Simulation summary

ordered Si0.375Ge0.625 in No. 215 by Tersoff (force field) → mixing enthalpy (reference states: Ge and Si, both in space group Fd-3m) 7.829 meV/atom